Calculated properties

Compound; Space group; Case; Method; Workfunction [eV]
Pt2STe3; #12; nanosheet, 2 layers; r2SCAN+D3(BJ)-ATM+SOC; 4.57